Li$_{4}$AlGa$_{3}$O$_{8}$ [P1] | DFT-HSE06 | computed band gap 5.48 eV
Li$_{2}$Ni$_{2}$TeO$_{6}$ [C2/m] | PBEsol+DMFT (remark: not the ground state) | largest lasting moment of a d shell in the paramagnet 1.870 μB | largest instantaneous moment of a d shell 1.906 μB